Task: estimate the r2SCAN result for the point defect $\mathrm{Nb_{Zr}}$ (next to 1 Al, 12 Ni and 3 Zr) in Zr$_3$Ni$_8$Al in Cm, no. 8 (1 out of 9).
Answer: a-axis lattice constant 8.341 angstrom, b-axis lattice constant 4.816 angstrom, lattice constant c 8.358 angstrom, ⟨d⟩ from the doped site to its 16 NNs 2.859 angstrom and change in cell volume per atom -0.648 %

Q: What does LDA give for NiTeS in P3m1, no. 156 (remark: doubtful: it includes the strain energy of another functional's geometry)?
A: The formation energy is -0.32 eV atom⁻¹.

Task: estimate the MS-PBEl result for the point defect $\mathrm{Ir_{Rh}}^{0}$ in BaRhIrSn$_2$ in P4/nmm, no. 129 (30-atom supercell).
Answer: DOS near E$_F$ (about ±0.4 eV) 0.650 states/eV per atom

Measurements on undoped Al4C3 (R-3m) find a band gap of 3.0 eV (approximate value).
Q: What does DD-RSH-CAM give for Al-site vanadium (4-fold site) in rhombohedral Al$_4$C$_3$ (1 out of 36)?
A: The computed widest DOS gap near the Fermi level E$_F$ is 2.045 eV, the computed HOMO-LUMO gap is 2.045 eV, the total spin magnetic moment of the cell is 2 μ_B and the maximum local spin moment is 1.579 μ_B.